## GaSe, sheet
HSE06@PBE results
calculated smallest direct gap: 3.104 eV

## rhombohedral Ga2TeSe [#160]
PBE+D3(BJ) results
remark: doubtful
volumetric mass density: 5.316 g/cm3

## tetragonal ZnCu2 [#139], ε_biax = +2% in the (001) plane, all other strains zero
revPBE results
D(E) averaged from about 0.2 eV below to about 0.2 eV above E_F: 0.315 states/eV per atom
mean Fermi speed: 10.89 10⁵ m/s
average in-plane stress (σ_xx + σ_yy)/2 (tensile > 0): 4.033 GPa

## ThPt2Ge2 [P4/nmm]
r2SCAN+D3(BJ) results
average volume per atom: 19 Å³ per atom

## SnGeSi2O8 [Pm], +2.4% uniaxial strain along [001], other dimensions held
r2SCAN results
⟨d_NN⟩: 1.847 Å
minimum first-shell distance around Sn: 1.994 Å
maximum first-shell bond length around tin: 2.120 Å

## tetragonal YNbO4 [#115]
PBE results
remark: without LO-TO splitting
maximum zone-center phonon frequency (no LO-TO splitting): 625 cm-1
expt.: YNbO4 (M fergusonite (monoclinic), C2/c): highest zone-centre phonon = 815 cm⁻¹ (powder, Raman-active modes only, Raman spectroscopy)

## RuCuAl4 [P4/nmm], -1% biaxial strain in the (001) plane
PBEsol results
D(E) averaged from about 0.4 eV below to about 0.4 eV above E_F: 0.423 states/eV per atom

## rhombohedral Pb2TeS [#166], +2% uniaxial strain parallel to [11-20]
PBE results
total energy per atom referenced to zero strain: 2.031 meV/atom
tension-positive uniaxial stress: 1.037 GPa

## cubic Sr2ZrTiO6 [#225], (111) biaxial strain, ε = -2%
PBEsol results
hole effective mass (harmonic mean over directions): 1.220 m_e
total energy per atom referenced to zero strain: 10.69 meV/atom
average in-plane stress (σ_xx + σ_yy)/2 (tensile > 0): -6.495 GPa

## cubic Au3Ge [#225]
revTPSS results
D(E) averaged from about 0.2 eV below to about 0.2 eV above E_F: 0.190 states/eV per atom
mean Fermi speed: 11.53 10⁵ m/s

## rhombohedral RuTiSi4 [#166]
PET-OMat-S (machine-learned potential) results
isotropic shear modulus μ (Hill approximation): 55.60 GPa
Hill Young's modulus E_H: 146.2 GPa
second-order elastic constant C11: 162.2 GPa
second-order elastic constant C12: 108.4 GPa
second-order elastic constant C13: 95.43 GPa
second-order elastic constant C33: 287.3 GPa

## cubic MnPd2Sb [#225], keeping the MnNi2Sb lattice
PBE results
net spin moment: 1.0 μB per atom
expt.: unstrained MnPd2Sb (phase not stated): saturation moment per atom = 1.1 μB

## hexagonal Fe6GaSb [#187], (0001)-layered antiferromagnetic order
LDA results
D(E) averaged from about 0.2 eV below to about 0.2 eV above E_F: 1.317 states/eV per atom
spin polarisation in the vicinity of the Fermi level: 6.96 %
largest local magnetic moment (spin contribution): 1.875 μB

## cubic Ca3SbN [#221], -1% uniaxial strain parallel to [110]
PBE results
lowest zone-center optical phonon frequency (negative if imaginary): 104.3 cm-1

## hexagonal Mo3SnS8 [#187]
GFN1-xTB (tight binding) results
remark: doubtful: it relaxed to a cell whose proportions differ from the given one's by over 8%
average volume per atom: 18 Å³ per atom

## CoAl2O4 spinel, keeping the CoFe2O4 lattice
RPBE results
net spin moment: 0.4 μB per atom